gaseous GeH2FCl⁺, doublet, cation of: chlorofluorogermane
functional: ωB97X-D3(BJ)
Ge–H interatomic distance (central atom to ligand): 1.517 angstrom
d(Ge–F): 1.692 angstrom
d(Ge–Cl): 2.377 angstrom
angle Cl-Ge-F: 99 degrees
angle Cl-Ge-H: 97 degrees
angle F-Ge-H: 113 degrees

rhombohedral InGaZnO$_{4}$ (R3m) with Ta substituting for 25% of the Ga (3.1×10²¹ dopants per cm³), crystal with Ga and Zn in separate layers, periodic array of neutral dopants, at the undoped r2SCAN lattice, no spin-orbit coupling
functional: r2SCAN
remark: not checked against measurements; dopant states pin the Fermi level, so the carrier count is an estimate
total moment μ$_{tot}$ per dopant: 0.66 μ_B
local spin moment m_Ta: 0.41 μ_B
mag. moment on the atoms bonded to Ta: 0.00 μ_B

germanium–thallium neutral-atom pair in isolation, lowest electronic state found, relative to the separate atoms
functional: scalar-relativistic ωB97M-V
remark: not checked against measurements; lacks spin-orbit coupling, which matters here
interatomic potential energy U(r) at r = 1.8 Å: 5.246 eV
interatomic potential energy U(r) at r = 2 Å: 1.384 eV
interatomic potential energy U(r) at r = 2.2 Å: -0.657 eV
interatomic potential energy U(r) at r = 2.4 Å: -1.542 eV

Al$_{3}$Lu [Pm$\bar{3}$m], 0.2 at.% excess Lu
functional: r²SCAN + transition-state theory with r²SCAN vibrations
remark: this method missed its lab check on diffusion in compounds; a lower path may exist
diffusion activation energy Q of Al for net transport, not tracer diffusion, at 300 °C: 1.68 eV
log10 of the mass-transport (non-tracer) diffusion coefficient of Al in cm²/s at 100 °C: -25.2
log10 of the mass-transport (non-tracer) diffusion coefficient of Al in cm²/s at 300 °C: -17.3
log10 of the mass-transport (non-tracer) diffusion coefficient of Al in cm²/s at 400 °C: -15.1
pre-exponential factor of the net-transport (not tracer) diffusion coefficient of Al: 0.003 cm²/s
V$_{a}$ of D_Al (net-transport diffusivity, not tracer): 1.01 atomic volumes

Si (silicon), defect pair of interstitial iron and a substitutional tin impurity, charge +1, spin 3/2, about C2v symmetry, nucleus: Fe with 9 Si at 2.42 to 2.79 Å and 1 Sn at 2.76 Å, part of the defect and with the most spin
functional: PBEsol on HSE06 geometries
remark: transition-metal guests' couplings missed their lab check; the orbital term is left out, and may be large
⁵⁷Fe Fermi contact coupling: -10.7 MHz
⁵⁷Fe dipolar hyperfine parameter A$_{dip}$ (A∥ = A$_{iso}$ + 2A_dip): -1.08 MHz

CoSi (cobalt monosilicide) [P2$_{1}$3], freestanding nanowire (growth direction [110], diameter 1 nm), 46 atoms per repeat, as Co23Si23
functional: r2SCAN
remark: this method missed its lab check on elements' work functions; magnetic here, unlike the bulk, perhaps spuriously
work function Φ: 4.57 eV

4H-silicon carbide, indium substituting for silicon, 4H polytype, hexagonal (h) Si site, charge -1, no free-carrier scattering, 1e20 defects/cm³
functional: r²SCAN + T-matrix and Boltzmann transport
remark: this method missed its lab check on dopants that give free carriers; the defect's scattering is probably a little low
defect contribution to the mean phonon scattering rate at 2 THz: 1.2 ns⁻¹
defect contribution to the mean phonon scattering rate at 3 THz: 13 ns⁻¹
defect contribution to the mean phonon scattering rate at 4 THz: 280 ns⁻¹
defect contribution to the mean phonon scattering rate at 6 THz: 120 ns⁻¹
defect contribution to the mean phonon scattering rate at 8 THz: 66 ns⁻¹
defect contribution to the mean phonon scattering rate at 12 THz: 74 ns⁻¹

clean (110) surface of tungsten, reaction HfCpCl3 → C5H4Cl3Hf* + H* (by C-H scission; HfCpCl3 = trichloro(cyclopentadienyl)hafnium) at a full inhibitor layer of acetylacetone (enol) (bound by Hacac → C5H7O2* + ½ H2; 2.7 per nm²), 1.48 nm² cell, gas at 10 Pa
functional: transition-state theory on r²SCAN+rVV10
remark: not checked against measurements; assumes that the H is carried off; with estimated vibrations
log10 of net reaction events per site per second at 150 °C, disregarding competing reactions: -31.4
log10 of net reaction events per site per second at 250 °C, disregarding competing reactions: -25.7
log10 of net reaction events per site per second at 350 °C, disregarding competing reactions: -21.9

amorphous ternary oxide containing indium and zinc in a mole ratio of 1 to 2, O atom (neighbours In at 2.06 Å (which has 3 O), In at 2.19 Å (6 O), In at 2.20 Å (6 O); 1.71 Å from the defect) at an O vacancy holding two H (charge 0; as two H on metals; the missing O was bonded to 4 In; nearest metals In at 2.3 Å, In at 2.6 Å, In at 2.6 Å, In at 2.8 Å and Zn at 3.0 Å)
functional: HSE06 ΔSCF on r²SCAN geometries
remark: not checked against measurements; a learned potential made the glass
O 1s core-level shift (CLS) from the mean O binding energy in the pristine film: -0.50 eV

dissociative ionization of gaseous MnH(CO) to MnH⁺ + CO + 2e⁻ by electron impact
functional: r²SCAN-D4//ωB97X-D3(BJ)
remark: not checked against measurements
thermochemical reaction threshold ΔE(0 K): 8.21 eV

single Cu adatom on fcc Co(100)
functional: RPBE
shortest distance to an Co atom at the most stable adsorption site: 2.49 angstrom
adsorption height at the most stable site, measured from the clean surface's topmost atom: 1.74 angstrom
QTAIM (Bader) charge at the minimum-energy site: -0.08 e
abs(m$_{s}$) of the adatom from Hirshfeld partitioning, lowest-energy adsorption site: 0.06 μ_B

wurtzite GaN [P63mc], Pt on Ga's site, net spin 2 μB at charge -1 and 1 μB at charge -2
functional: HISS
remark: this method missed its lab check
E(−/2−) - E$_{VBM}$: 3.50 eV
E$_{CBM}$ - E(−/2−): 0.55 eV